Simulation summary

PBEsol gives Si: the Si(001) surface with 2 As and 4 H added, structure 5d7c55 an E − E_initial of -2.19 eV.